The (001) surface of BaMgAg in Pnma (4.5 Å film) was studied in DFT-PBEsol, where its work function equals 2.26 eV.

Within hybrid DFT (HSE06), a (0 1 0) slab of RbKSe5 in Cm (12.6 Å film) is found to have a theoretical smallest direct gap of 1.622 eV.

A neutral platinum-site vacancy in PtPd2Cu9 in P4/mmm (48-atom cell) was studied in DFT-PBEsol, where its density of states within about 0.4 eV of the Fermi level equals 0.399 states/eV per atom.

The (11-20) surface of Hf3ZrBi2P2 in P3m1 (9.5 Å film) was studied in PET-OMAD-S (machine-learned potential), where its surface energy equals 1.54 J/m2.

MnPd9Ga2 in P4/mmm was studied in DFT (r2SCAN) (remark: not the ground state), where its density of states within about 0.4 eV of the Fermi level equals 0.734 states/eV per atom, its spin polarisation near the Fermi level equals -1.44 % and its largest spin moment on one atom equals 4.188 μB.

Within LAK, a bismuth atom occupying a tin lattice site in tin disulfide (SnS2) in I-42d (1 in 10) (remark: doubtful: it includes the strain energy of another functional's geometry) is found to have a substitution energy of 1.83 eV.

Within optB88-vdW, a platinum atom occupying an iridium lattice site in Y2IrPd3Ga4 in P-4m2 (1 in 4) is found to have a density of states within about 0.4 eV of the Fermi level of 0.558 states/eV per atom.

A (100)-oriented film of YPd2Au8 (about 7 Å thick (on the ordered crystal's own axes), with Cu for the outermost Au) was studied in DFT-PBEsol (remark: doubtful), where its density of states within about 0.2 eV of the Fermi level equals 0.435 states/eV per atom.